Calculated properties

Task: estimate the DFT-PBEsol result for Hf5Zn3 [P4/mmm] (-3% biaxial strain in the (001) plane).
Answer: mean in-plane stress, positive in tension -2.375 GPa

Q: What does r2SCAN-L give for Li4OBr2 [I4/mmm] (+2% biaxial strain in the (110) plane, other dimensions held)?
A: The mean in-plane stress, positive in tension is 1.637 GPa.